Calculated properties

r²SCAN+SOC gives RuVSrAs2 (I-4m2, #119) a magnetocrystalline anisotropy constant of -0.21 MJ/m³ and a magnetic anisotropy energy (MAE) of -0.13 meV per magnetic atom. r²SCAN+SOC predicts that Ti2CoNi (Amm2) has a magnetocrystalline anisotropy constant of 0.0040 MJ/m³ and a magnetic anisotropy energy (MAE) of 0.0013 meV per magnetic atom. r²SCAN+SOC predicts that Zn2Pd9Co (P4/mmm, #123) has a magnetocrystalline anisotropy constant of 0.38 MJ/m³ and a magnetic anisotropy energy (MAE) of 0.41 meV per magnetic atom. r²SCAN+SOC gives CrTi2B6 (P6/mmm, #191) a magnetocrystalline anisotropy constant of -0.11 MJ/m³ and a magnetic anisotropy energy (MAE) of -0.053 meV per magnetic atom. r²SCAN+SOC predicts that Al4Ni15Cr (P4/mmm, #123) has a magnetocrystalline anisotropy constant of -0.077 MJ/m³ and a magnetic anisotropy energy (MAE) of -0.11 meV per magnetic atom. r²SCAN+SOC predicts that CrZn2Al (P4/mmm) has a magnetocrystalline anisotropy constant of -0.12 MJ/m³ and a magnetic anisotropy energy (MAE) of -0.042 meV per magnetic atom. r²SCAN+SOC predicts that C10H8MnN6O4S2 (P-1) has a magnetocrystalline anisotropy constant of 0.014 MJ/m³ and a magnetic anisotropy energy (MAE) of 0.030 meV per magnetic atom. r²SCAN+SOC gives Fe3Ge (I4/mmm, #139) a magnetocrystalline anisotropy constant of 1.32 MJ/m³, a magnetic anisotropy energy (MAE) of 0.13 meV per magnetic atom, a μ₀H_a of 1.8 T, a magnetic hardness parameter κ of 0.70 and an upper bound on (BH)_max of 671 kJ/m³. r²SCAN+SOC gives Mn6MgSi6 (P6/mmm, #191) a magnetocrystalline anisotropy constant of 0.22 MJ/m³ and a magnetic anisotropy energy (MAE) of 0.039 meV per magnetic atom. r²SCAN+SOC predicts that CoSc2La (P4/mmm, #123) has a magnetocrystalline anisotropy constant of -0.098 MJ/m³ and a magnetic anisotropy energy (MAE) of -0.057 meV per magnetic atom. r²SCAN+SOC gives MnMg4Se5 (C2/m, #12) a magnetocrystalline anisotropy constant of 0.0060 MJ/m³ and a magnetic anisotropy energy (MAE) of 0.0076 meV per magnetic atom. r²SCAN+SOC predicts that Co2ZrGe2 (I4/mmm, #139) has a magnetocrystalline anisotropy constant of 0.019 MJ/m³ and a magnetic anisotropy energy (MAE) of 0.0044 meV per magnetic atom.